According to GFN1-xTB (tight binding), Ge$_4$SiC$_5$ (Cm, no. 8) (+0.5% [010] uniaxial strain) has a volume of 12.6 Å³ per atom.
According to HSE06, KTlInF7 (Imma) (Imm2 order with 0% unlike pairs) has a density of 5.109 g/cm³, a mean distance to the nearest neighbour of 2.219 Å, a lattice constant a of 6.797 Å, a lattice constant b of 8.485 Å and a lattice constant c of 11.07 Å.
At the r2SCAN level, Al$_4$GaY$_2$Si (Amm2, no. 38) ((001) plane strained biaxially by +1.5%) (remark: doubtful) shows an energy relative to the unstrained cell of 2.608 meV/atom.
At the r2SCAN level, cubic SrCl$_2$ (remark: doubtful: it includes the strain energy of another functional's geometry) shows an energy relative to the P63/mmc structure of -165.2 meV/atom.